crystal; symmetry; case; measured; theory; remark; result
NbWS2Se2; -; As substituting for Se (next to 2 Nb and 1 W) in a sheet, under +1.6% of biaxial strain in its plane, 25% As; -; PBEsol; doubtful; E_vac − E_F 5.62 eV
orthorhombic CrB; -; P_B, sublattice concentration 1/12; -; PBE; doubtful: it includes the strain energy of another functional's geometry; energy of substitution 1.63 eV
In2Ga4SeS5; -; neutral S vacancy (site 1 of 5) in a sheet, 36-atom cell; -; r2SCAN+D3(BJ)-ATM; doubtful; conduction band minimum below the vacuum level 4.70 eV
HfZrC2; R-3m; (11-20) face, 6.6 Å thick film; -; PBE; -; E_surf 3.28 J/m²
AlAs; -; (1 1 0) face, 8.1 Å thick film; bulk AlAs (zincblende, F-43m): smallest direct gap = 3.14 eV (300 K, transmission); PBE0@PBE; -; calculated direct gap E_g,dir 2.984 eV
Cs4PBr; R-3m; (11-20) surface, 6.2 Å film; -; r²SCAN; -; conduction band minimum below the vacuum level 1.33 eV
GeSb2S4; R3m; P substituting for S (site 3 of 4), 1 in 16; -; MACE-MPA-0 (machine-learned potential); doubtful: it includes the strain energy of another functional's geometry; energy of substitution 1.00 eV
Au5Sn; R32; -; -; PBEsol; doubtful; DOS near E_F (about ±0.4 eV) 0.252 states/eV per atom
TaNbW2Te8; Pm; -; -; PET-OMat-S (machine-learned potential); doubtful: it relaxed to a cell whose proportions differ from the given one's by over 8%; heat of formation -0.24 eV/atom
Si2N2O; Cmc21; (0 1 0) face, 11.1 Å thick film; -; LDA; -; calculated energy band gap 2.94 eV
HfTiSe4; P-3m1; Bi_Se (next to 3 Ti), sublattice concentration 1/16; -; r2SCAN+rVV10; doubtful: it includes the strain energy of another functional's geometry; energy of substitution 2.16 eV
Mo2SeTe3; P-6m2; neutral v_Mo (site 1 of 3), 36-atom host supercell; -; rev-vdW-DF2; doubtful: the moment doesn't fit the electron count, so bands are partly filled on this k-mesh; calculated energy separation between the highest filled and lowest empty states 0.000 eV
Ti2SSe3; P3m1; As_Se (site 2 of 3), sublattice concentration 1/12; -; PBE+D3(BJ); -; DOS near E_F (about ±0.4 eV) 0.352 states/eV per atom
WMoC; P3m1; (11-20) surface, 6.1 Å film; -; WC; doubtful: it includes the strain energy of another functional's geometry; E_surf 3.57 J/m²
SnGeSe2; R3m; (11-20) surface, 8.2 Å film; -; optB88-vdW; doubtful: it includes the strain energy of another functional's geometry; E_surf 0.39 J/m²
InI; -; 2D form; -; PBE; -; conduction band minimum below the vacuum level 2.75 eV
HfGeO4; Cmmm; N_O (next to 1 Ge and 2 Hf), with 12.5% nitrogen; -; RPBE; -; "M_tot per cell 1 μ_B; largest on-site spin moment 0.274 μ_B"
CoCu2; P-3m1; (11-20) face, 6.2 Å thick film; -; PBE; -; "DOS near E_F (about ±0.2 eV) 0.814 states/eV per atom; spin polarization around the Fermi energy -61.53 %; largest on-site spin moment 1.780 μ_B"
Al3NPAs; P3m1; (11-20) face, 7.3 Å thick film; -; LDA; -; conduction band minimum below the vacuum level 4.25 eV
MnHfO3; R3c; neutral Hf_Mn, 40-atom cell, chemical potentials of the pure elements; -; r²SCAN; doubtful: it includes the strain energy of another functional's geometry; formation enthalpy 0.65 eV
Co3Ni3Sn4TeS3; Cm; -; -; SevenNet-l3i5 (machine-learned potential); -; volume 17.3 Å³ per atom
Nb3CN2; P-6m2; neutral v_Nb (next to 3 C and 3 N), 24-atom cell, chemical potentials of the pure elements; -; r2SCAN+D3(BJ); -; formation enthalpy 4.52 eV
PbSnSTe; R3m; -; -; HSE06; -; "calculated largest eigenvalue gap in the neighborhood of the Fermi level 0.688 eV; calculated energy separation between the highest filled and lowest empty states 0.688 eV"
Na2LiGaAs2; Cmce; (110) surface, 4.6 Å film; -; HSE06@PBE; -; calculated energy band gap 1.41 eV
HfC; P63/mmc; (0001) face, 11.6 Å thick film; HfC (phase not stated): mean surface energy = 1.825 J/m² (1773 K, multiphase equilibrium); WC; doubtful: it includes the strain energy of another functional's geometry; E_surf 1.81 J/m²
La2NiS4; I4/mmm; (100) surface, 7.0 Å film; -; PBE; -; "average nearest-neighbor distance 2.530 Å; slab thickness between the outermost nuclei 5.131 Å; minimum atomic pair distance r_min 2.101 Å"
Ag2CuAl; I-4m2; -; -; EAM (force field); -; volume 15.8 Å³ per atom
6H-SiC; -; N_C (site 2 of 3), sublattice concentration 1/24; -; HSE06; doubtful; "M_tot per cell 0.500 μ_B; largest on-site spin moment 0.008 μ_B"
CsCaH3; R-3m; neutral O interstitial, under -1% of biaxial strain in the (111) plane (on the ordered crystal's own axes), 45-atom cell; -; HSE06@PBE; -; "calculated largest eigenvalue gap in the neighborhood of the Fermi level 4.161 eV; calculated energy separation between the highest filled and lowest empty states 4.161 eV"
LaGe2TaO8; I-4m2; -; -; SevenNet-l3i5 (machine-learned potential); -; heat of formation -2.28 eV/atom
Ba2Sr2IrRhO8; Amm2; -; -; PBEsol; -; "DOS near E_F (about ±0.4 eV) 0.462 states/eV per atom; spin polarization around the Fermi energy -14.02 %; largest on-site spin moment 0.474 μ_B"
Ga2Al2GeO8; C2/m; (0 0 1) face, 7.6 Å thick film; -; PBEsol; -; "average nearest-neighbor distance 1.819 Å; slab thickness between the outermost nuclei 6.912 Å; minimum atomic pair distance r_min 1.746 Å"